crystal	space group	theory	remark	result
monoclinic Ir1 La4 Se1 Te2	P2/m	r2SCAN+rVV10	-	elastic constant (C11) 89.4 GPa; elastic constant (C12) 44.4 GPa; elastic constant (C13) 43.6 GPa; elastic constant (C22) 107 GPa; elastic constant (C23) 50.0 GPa; elastic constant (C33) 95.4 GPa
tetragonal Eu4 F1 Na5 O16 Si4	I-4	r2SCAN shifted to the HSE06 gap	-	onset of direct absorption at 1 per μm 3.52 eV; calculated onset above band gap 0.01 eV; onset of direct absorption at 10 per μm 3.59 eV; direct absorption at 589 nm 0.00 per μm; efficiency of an ideal solar cell 0.5 μm thick by direct absorption 1.2 %
orthorhombic Cl1 Cu1 F1	Pmmn	r2SCAN+rVV10 shifted to the HSE06 gap	-	onset of direct absorption at 1 per μm 3.31 eV; calculated onset above band gap 0.05 eV; onset of direct absorption at 10 per μm 3.51 eV; direct absorption at 589 nm 0.00 per μm; efficiency of an ideal solar cell 0.5 μm thick by direct absorption 2.3 %
trigonal Ca1 O6 Te1 V1	P-31c	DFT (r2SCAN)	-	mean spins with what they induce (V) 1 μB
Sc5ZrNi4	P4/mmm	DFT (r2SCAN)	metallic, and in good metals electrons carry most of the heat	bulk over shear modulus 2.17; longitudinal sound speed 5.53 km/s; transverse sound speed 2.95 km/s; mean sound speed 3.30 km/s; Debye temperature 380 K; minimum lattice thermal conductivity 0.95 W/(m K)
orthorhombic CaCu5P2 (calcium copper phosphide)	Immm	DFT (r2SCAN)	-	states at the Fermi level 0.29 per eV per atom
monoclinic MnAmI6 (manganese americium iodide)	C2/m	r2SCAN+U+rVV10	-	band centre from the Fermi level (filled shells, I 5p) -1.64 eV
orthorhombic YSc4S6 (yttrium scandium sulfide)	Cmcm	DFT (r2SCAN)	-	reflectance (450 nm) 14 %; reflectance (550 nm) 9 %; reflectance (633 nm) 29 %; reflectance (650 nm) 36 %